DFT results

Calculations on a Ga atom (bonded to 4 O; 2.67 Å from the defect) at interstitial H (charge -1; as a hydroxyl; nearest metals Ga at 2.3 Å, Zn at 2.6 Å, Ga at 2.7 Å, Ga at 3.0 Å and In at 3.6 Å) in low-density a-InGaZnO4 (ρ = 5.24 g/cm³) with LAK on r2SCAN geometries (remark: such values missed their lab check; a learned potential made the glass; metals trap two of the electrons, and in HSE06 such forms are almost never as stable as charge +1) yield a C_Q(⁷¹Ga) of -25.6 MHz. Calculations on interstitial Cu in wurtzite InN (P63mc) (with chemical potentials relative to the elements of -0.23 eV for Cu) with r2SCAN with HSE06 band edges + a hydrogenic model with r2SCAN's band mass (remark: an unsure finite-size correction; a lower state may be missing; not checked against measurements) yield a formation energy at the VBM for charge state 0 of 1.88 eV. Calculations on a Hf atom (bonded to 4 F, and to 2 O of the surface) of intact adsorbed HfF4 on Si(100)-(2×1), with one OH and one H on each dimer, and every OH on the same side of the row (coverage 0.85 per nm²) with PBEsol ΔSCF on r2SCAN+rVV10 geometries (remark: its lab check passed, but had no case like this; its calibration, in a metal, may not carry over; less sure, as electrons probably drifted into a level that the hole pulls down; less sure for a transition metal in a compound) yield a Hf 4f7/2 BE (vs. E_vac of the adsorbate-free surface, one-point calibration to experiment) of 21.45 eV. Calculations on the surface reaction Al(acac)(CH3)(ads) → Al(CH3)(ads) + acac(ads) on IrAl(110) with Al/Ir termination (acac: acetylacetonate) with harmonic transition-state theory on rev-vdW-DF2 (remark: this method missed its lab check on barriers; the saddle has no imaginary mode on a rigid slab; the surface itself rearranges; DFT didn't follow the whole path) yield a log10(k1/s⁻¹), forward step, T = 200 °C of -0.7, a log10(k1/s⁻¹), forward step, T = 300 °C of 1.8, a log10(k1/s⁻¹), forward step, T = 400 °C of 3.5 and a base-10 logarithm of the per-site reverse rate constant in s⁻¹ at 300 °C and unit coverages of 7.2. Calculations on a neutral In atom on Si's site in clean Si(001)-(2×1) with a top layer of Sb (2.36 nm² cell) with r2SCAN+rVV10 (remark: this method missed its lab check) yield a segregation energy from layer 9 to layer 2, negative if favorable of -0.75 eV, a ΔE(9→3) between dimer rows, negative when favorable of -0.50 eV, a fourth-layer segregation energy between the dimer rows, referenced to the ninth layer, negative if favourable of -0.32 eV, a ΔE_seg (L9 → L4, sub-dimer-row site), <0 favourable of 0.15 eV and an energy change on moving the atom from the ninth to the sixth layer of -0.04 eV. With transition-state theory on optB88-vdW//r2SCAN+rVV10 (no better than guessing on published processes), we obtain for the initial uptake of Mo(CO)6 with no inhibitor on bare Mo(110) versus amorphous Si2N2O with 1.7 NH2, 3.4 OH and 3.4 NH per nm² (precursor at 10 Pa) (remark: r2SCAN+rVV10 missed its lab check on sticking probabilities; first steps on ideal surfaces, not a film's selectivity; one patch of a glass that a learned potential made; the slab has a lower form; this approach missed its lab check on selectivity; uptake on Mo(110) may be too high) a decadic logarithm of the uptake rate ratio r(Mo(110))/r(Si2N2O) at 150 °C of 9.9, a decadic logarithm of the uptake rate ratio r(Mo(110))/r(Si2N2O) at 250 °C of 8.8 and a decadic logarithm of the uptake rate ratio r(Mo(110))/r(Si2N2O) at 350 °C of 7.9. With HSE06, we obtain for monoclinic (P21/c) Hf0.5Zr0.5O2 with Fe on 18.8% of the cation sites and compensating vacancies on 4.69% of the O sites (stress-free, one quasi-random Hf13Zr13Fe6O61 cell) (remark: not checked against measurements; an electronic state is unsure) an average high-frequency dielectric constant ε∞ of 4.45. With r2SCAN + Landauer transport, we obtain for the asymmetric 43.2° grain boundary (5 -8 4)/(-10 -2 1) (Σ35) in fluorite AuAl2 (remark: this method missed its lab check on pure metals' clean boundaries; may not be converged) a resistance-area product of 1.15 fΩ m², a mean electron reflectance with the (5 -8 4) grain as the incident side of 46.0 %, a mean electron reflectance with the (-10 -2 1) grain as the incident side of 45.6 % and a G/A (Landauer) of 0.3999 ×10¹⁵ S/m². With ωB97X-D3(BJ), we obtain for the product adduct in the gas-phase ligand-exchange reaction of AlH(CH3)2 with Zn(C2H5)2 to give AlH(C2H5)(CH3) and Zn(C2H5)(CH3) (singlet) a r(Al–C) of the scissile bond of 2.09 Å, a Mayer bond order (MBO) of the Al–C bond cleaved during the reaction of 0.71, a r(Zn–C) of the scissile bond of 3.56 Å, a Mayer bond order (MBO) of the Zn–C bond cleaved during the reaction of 0.00, an Al–C separation for the bond created by the reaction of 1.96 Å and an Al-C Mayer bond order (bond formed by the reaction) of 1.02. Calculations on lone iridium adatom on suspended monolayer 1H-WSe2 with a tungsten monovacancy (at the transition state for passing through) with r2SCAN+rVV10 yield a z − z_mid, with z_mid the mid-plane of the sheet of 2.12 Å, a q_Bader(Ir) of 0.03 e, an Ir magnetic moment (Hirshfeld) of 0.50 Bohr magnetons, a net spin moment of 3 Bohr magnetons, a r_min(Ir–Se) of 2.29 Å and an energy required to deform the sheet of 0.79 eV. Calculations on the F dopant at the O site of amorphous In-Ga-O with cation ratio In:Ga = 1:1 with DD-PBE0 (remark: a learned potential made the glass; not checked against measurements; some sites trap no further electrons; some of its traps are shallow in r2SCAN, and may ionise in a larger cell) yield a SD of the (+1/-1) CTL over sites of 0.32 eV. Calculations on N(O) in hexagonal lanthana (on the 1a site with 6 La + 6 O neighbours at a mean 2.94 Å) with HSE06 (remark: r2SCAN misplaces the host's 4f levels; the host's gap may be too narrow; not checked against measurements) yield an ε(3+/2+) − Ev of 1.58 eV, an Ec − ε(3+/2+) of 3.70 eV, an acceptor ionization energy (0/−) of 2.30 eV and an Ec − ε(0/−) of 2.97 eV. Calculations on the gas-phase negative-ion formation process AsBr + e⁻ → Br⁻ + As with ωB97M-V//ωB97X-D3(BJ) (remark: not checked against measurements) yield a thermochemical onset at 0 K of -0.66 eV. With HSE06 on r2SCAN+rVV10 geometries, we obtain for the anatase polymorph of TiO2 ((100) film at -0.5% biaxial strain, space group Imma) (remark: not checked against measurements) a calculated band-gap energy of 3.68 eV. With DD-RSH-CAM, we obtain for Ag on Si's site in 3C-SiC (F-43m) a free-to-bound emission linewidth at room temperature (hole capture in charge state -1) of 0.37 eV. With RPBE, we obtain for Si at the coincidence interface of Mo(110) with Ti-terminated TiN(111) (one solute atom per 0.98 nm², matched at 14:13 surface cells, rotated by 0.8°, TiN strained by 0.2% and -2.7%) (remark: not checked against measurements; an idealized interface, with no sites tried inside the TiN) a solute segregation energy to the lowest-energy site from a substitutional site in bulk Mo (negative if bound) of -0.43 eV. Calculations on an O atom (neighbours Ga at 1.89 Å (which has 4 O), Zn at 2.02 Å (4 O), In at 2.27 Å (6 O), In at 2.35 Å (6 O)) in amorphous InGaZnO_x (In/Ga/Zn molar ratio 2/1/1) (defect-free, quenched sample 6) with HSE06 ΔSCF on r2SCAN geometries (remark: not checked against measurements; a learned potential made the glass) yield a ΔBE(O 1s) relative to the O mean in the defect-free film of 0.01 eV. Calculations on the transition state of the gas-phase abstraction Ru(cymene)(tmm) + OH → Ru(cyclo[C(CH(CH2)(CH3))CHCHC(CH3)CHCH])(tmm) + H2O (doublet path; cymene: p-cymene, tmm: trimethylenemethane) with ωB97X-D3(BJ) yield a breaking C–H bond length of 1.22 Å, a Mayer bond order of the scissile carbon–hydrogen bond of 0.68, a r(O–H) for the bond being formed of 1.31 Å and a Mayer's bond order for the nascent oxygen-hydrogen bond of 0.39. With optB88-vdW//rev-vdW-DF2, we obtain for the TiF4 adsorbate on the N/Ti-terminated TiN(100) facet (remark: the same calculation in rev-vdW-DF2 missed its lab check) an adsorption energy ΔE_ads (exothermic negative) of -3.25 eV and a formation energy E_f with respect to solid titanium and gaseous HF and H2 of -9.23 eV. Calculations on the sodium–molybdenum neutral-atom pair in isolation (lowest electronic state found, relative to the separate atoms) with scalar-relativistic CCSD(T) (remark: not checked against measurements; less sure, as one determinant describes the pair poorly) yield an energy relative to the separated atoms at R = 1.8 Å of 3.972 eV, an energy relative to the separated atoms at R = 2 Å of 1.681 eV, an energy relative to the separated atoms at R = 2.2 Å of 0.441 eV, an energy relative to the separated atoms at R = 2.4 Å of -0.244 eV and an energy relative to the separated atoms at R = 2.6 Å of -0.600 eV. With rev-vdW-DF2, we obtain for the reaction H2* → 2 H* on Al-terminated RuAl(100) precovered with 14.9 F per nm² (1.07 nm² cell) (remark: this method missed its lab check on clean surfaces' barriers; the surface itself rearranges) an activation barrier relative to the adsorbed reactant of 1.59 eV, a reverse Ea relative to isolated adsorbed products of 2.34 eV, an ETS relative to the gas-phase reactant of 1.54 eV and an ETS(covered) − ETS(clean), both relative to the gas phase of 0.73 eV. With harmonic transition-state theory on RPBE//rev-vdW-DF2, we obtain for the reaction MoH2Cp2* + H* → MoHCp2* + H2* on Mo(110) precovered with 11.4 H per nm² (1.75 nm² cell) (remark: an adsorbed state may be short-lived; the barrier may be far too high, as the path may not begin at the reactant's lowest pose; may be too fast, as any rise to the separated fragments isn't counted) a log10 of the forward rate constant in s⁻¹ at 200 °C, per site at unit coverages of -16.8, a log10 of the forward rate constant in s⁻¹ at 300 °C, per site at unit coverages of -11.4 and a log10 of the forward rate constant in s⁻¹ at 400 °C, per site at unit coverages of -7.6. With transition-state theory with Eckart tunneling on PBE0-D3(BJ)//ωB97X-D3(BJ), we obtain for the addition WOF4(g) + H2(g) → WH(OH)F4(g) (remark: not checked against measurements; may be far slower at low pressure) a base-10 logarithm of the limiting high-pressure rate constant k∞ in cm³ molecule⁻¹ s⁻¹ at 100 °C of -36.7, a base-10 logarithm of the limiting high-pressure rate constant k∞ in cm³ molecule⁻¹ s⁻¹ at 200 °C of -31.6, a base-10 logarithm of the limiting high-pressure rate constant k∞ in cm³ molecule⁻¹ s⁻¹ at 300 °C of -28.2 and a base-10 logarithm of the limiting high-pressure rate constant k∞ in cm³ molecule⁻¹ s⁻¹ at 400 °C of -25.7. With PBEsol, we obtain for Si on the Mo site at the (114)[1-10] symmetric tilt grain boundary in C11b MoSi2 (one antisite atom per 0.81 nm²) (remark: not checked against measurements; the fracture surfaces are metastable) an E_seg(free surface) − E_seg(interface) per antisite atom in the Rice-Wang model, with E_seg negative if bound and the surface site the one left by cleavage of -3.42 eV. With harmonic transition-state theory on RPBE//rev-vdW-DF2, we obtain for the CO2_ads → CO_ads + O_ads step on the Ru/Si-terminated surface of CsCl-type RuSi(110) a log10(k1/s⁻¹), forward step, T = 200 °C of 2.5, a log10(k1/s⁻¹), forward step, T = 300 °C of 3.9, a log10(k1/s⁻¹), forward step, T = 400 °C of 4.9, a base-10 logarithm of the per-site reverse rate constant in s⁻¹ at 300 °C and unit coverages of 1.1 and a base-10 logarithm of the reactive sticking coefficient at 300 °C of -10.8. With LAK on r2SCAN geometries, we obtain for an O atom (bonded to 3 In and 1 Zn; 2.81 Å from the defect) at interstitial H (charge -1; as a hydroxyl; nearest metals Ga at 2.4 Å, Ga at 2.5 Å, In at 2.6 Å, Zn at 3.0 Å and In at 3.1 Å) in amorphous In-Ga-Zn oxide (In:Ga:Zn = 5:1:3) (remark: such values missed their lab check; a learned potential made the glass; it may ionize in a larger cell; metals trap two of the electrons, and in HSE06 such forms are almost never as stable as charge +1; includes a lasting rearrangement of the glass) a ¹⁷O quadrupole coupling C_Q (eQV_zz/h) of 2.36 MHz. With HISS, we obtain for interstitial Au in alpha-quartz SiO2 (P3221) (net spin 1 μB at charge 0 and 0 μB at charge -1, in a metastable form at charge 0) (remark: one charge is never the lowest (negative U); this method missed its lab check) an acceptor ionization energy (0/−) of 3.92 eV and an Ec − ε(0/−) of 5.06 eV. Calculations on the aqueous half-reaction [MoOF3(OH)(H2O)]⁻ + H⁺ + e⁻ ⇌ [MoF3(OH)2(H2O)]⁻ with r2SCAN-D4/SMD//B3LYP-D4 with no outer waters (remark: the same calculation in ωB97M-V/SMD missed its lab check; the method's mean absolute error on like measurements is 0.26 V) yield a standard electrode potential vs SHE of -0.71 V. With r2SCAN, we obtain for an O atom (bonded to 2 In and 1 Zn; 3.14 Å from the defect) at an O vacancy (charge +2; the missing O was bonded to 3 In; nearest metals In at 2.1 Å, In at 2.6 Å, In at 3.4 Å, In at 3.5 Å and In at 3.5 Å) in amorphous oxide of In and Zn in the atomic ratio 2:1 (remark: not checked against measurements; a learned potential made the glass; without the cell's charged background, about 0.2 eV higher per unit of positive charge; with the core hole its sign may differ) an O 1s BE shift (initial state only) vs. mean O BE of the defect-free film of 0.14 eV and a defect-induced initial-state shift in the O 1s binding energy of the same atom of 0.03 eV. Calculations on near-interfacial V_O in an amorphous HfO2/InGaZnO4 bilayer, both layers amorphous (6.7 Å into the amorphous InGaZnO4 from interface 2, total charge +2, reaction: H in the O vacancy + H on a nearby anion → the vacancy + H2) with HSE06 (remark: one path at one site in one model; the reactants have a lower arrangement; not checked against measurements) yield a forward activation energy of 1.26 eV and a ΔE_rxn of 1.24 eV. With ωB97M-V//ωB97X-D3(BJ), we obtain for gaseous AlMe(NHMe)⁺ (cation of: methyl(methylamido)aluminium) a ground-state spin multiplicity (2S + 1) of 1. Calculations on one Pd atom on free-standing pristine monolayer 1H-MoSe2 with RPBE on r2SCAN+rVV10 geometries (remark: not checked against measurements) yield an activation energy for penetration of the sheet from the site where it lands of 3.78 eV.